Simulation summary

1T-SiTe2 [P-3m1] / BEEF-vdW / density of states within about 0.2 eV of the Fermi level: 0.473 states/eV per atom / mean Fermi velocity: 5.133 10⁵ m/s
Mg7S2Te5 [R3m] / MACE-MPA-0 (machine-learned potential) / bulk modulus: 43 GPa
Pb4SSe3 [Cmmm] / r2SCAN (remark: doubtful) / mean electron mass: 0.16 m_e
Ba4YSbSe8 [Cmmm] / TASK (remark: doubtful: the gap is so narrow that the bands may be inverted) / mean electron mass: 0.33 m_e
Cu3PSe4 [I-42m] / r2SCAN (remark: without LO-TO splitting) / top optical phonon: 355 cm-1
HfVMo2N4 [P3m1], ε_biax = +1% in the (0001) plane, all other strains zero / PBEsol / computed band gap: 0.0 eV
LiNi2Al [P4/mmm], on the lattice of MgNi2Al / PBEsol / density of states within about 0.2 eV of the Fermi level: 0.469 states/eV per atom / mean Fermi velocity: 4.845 10⁵ m/s
Mg4S2SeTe [P4/mmm] / PBEsol / energy of formation: -1.2 eV/atom
Ni6ZnPb [P-6m2] / optB88-vdW / net moment: 0.1 μB/atom
wolframite-type MgWO4 [P2/c] / LDA / mean electron mass: 2.19 m_e
AgRbSn2O3 [R-3m] / DD-PBE0 / onset of strong absorption (10 per μm): 2.545 eV / reflectance at 589 nm: 21.52 % / refractive index at 589 nm: 2.713 / extinction coefficient at 589 nm: 0.204 / refractive index at 193 nm: 1.547 / extinction coefficient at 193 nm: 0.812
CTe2 [P42/mnm] / HSE06 / computed band gap: 1.1 eV